Simulation summary

At the MGGAC level, rhombohedral Zr₂V₃W (R3̄m) shows an electronic DOS in a window of about ±0.4 eV centered on the Fermi energy of 1.396 states/eV per atom.

At the DFT-PBEsol level, A15 Ta₃Ge shows a V/N of 16.8 Å^3/atom.

According to DFT-PBEsol, monoclinic HfZrTiRuN₄ (P2/m) (1 + 1 superlattice) has a V/N of 10.5 Å^3/atom.

According to r²SCAN+SOC, LiSmTe2 (R-3m) has an electronic DOS in a window of about ±0.4 eV centered on the Fermi energy of 0.966 states/eV per atom, a largest atomic spin magnetic moment of 5.149 μB and a maximum on-site orbital magnetic moment (absolute value) of 1.088 μB.

At the PET-OMat-S+D3(BJ) (machine-learned potential) level, monoclinic LiTlBr₄ (C2/m) shows a V/N of 28.1 Å^3/atom.

According to PET-OMat-S (machine-learned potential), trigonal Mg₂ZnAs₂ (P3m1) has an E_form of -0.46 eV per atom.

According to DFT-r2SCAN, AuIn2 (I4/mcm) has an electronic DOS in a window of about ±0.4 eV centered on the Fermi energy of 0.348 states/eV per atom.

According to DFT-PBEsol, rhombohedral Ti₂ZnN (R3̄m) has an electronic DOS in a window of about ±0.4 eV centered on the Fermi energy of 0.597 states/eV per atom.

At the DFT-PBEsol level, CaFeRuNi3 (P6/mmm) (2 + 2 superlattice) shows a magnetization M of 0.75 Bohr magnetons per atom.

At the DFT-PBEsol level, trigonal MgZnPd₆Cu₄ (P3̄m1) (1 + 1 superlattice) shows a calculated bandgap energy of 0.00 eV.

At the r²SCAN+D3(BJ) level, 3R-niobium diselenide (R3m) shows an electronic DOS in a window of about ±0.4 eV centered on the Fermi energy of 0.712 states/eV per atom, a Hill shear modulus of 27.20 GPa, a Young's modulus (Voigt–Reuss–Hill average) of 68.32 GPa, a C11 of 155.2 GPa, a C12 of 51.72 GPa and a C13 of 9.89 GPa.

According to DFT-PBEsol, B4SbAsP2 (Pm) (2 + 2 superlattice) (remark: doubtful: the gap is so narrow that the bands may be inverted) has a me* of 0.31 mₑ.

At the SevenNet-l3i5 (machine-learned potential) level, tetragonal MoRh₂Al₃ (P4/mmm) (remark: doubtful: it relaxed to a cell whose proportions differ from the given one's by over 8%) shows a V/N of 14.1 Å^3/atom.

According to DFT-r2SCAN, monoclinic In₄HgSeTeS (Pm) (2 + 2 superlattice) has a V/N of 26.7 Å^3/atom.

According to WC, rhombohedral Hf₃Ti₃Te₄Se₂ (R32) (1 + 1 superlattice) has an electronic DOS in a window of about ±0.4 eV centered on the Fermi energy of 0.353 states/eV per atom.

At the r²SCAN+D3(BJ) level, monoclinic GeSeS (P2₁/c) (2 + 2 superlattice) shows a V/N of 25.9 Å^3/atom.